Computed values

MoH2Cp2 adsorbed on Mo(110) precovered with 11.4 H per nm², 1.75 nm² cell by optB88-vdW//rev-vdW-DF2 (remark: the same calculation in rev-vdW-DF2 missed its lab check on clean surfaces; an adsorbate's ring lies on the surface, and has nearly left its metal; an adsorbed state may be short-lived; it may split as it lands) → change in adsorption energy relative to the clean surface (positive = weaker binding) 1.07 eV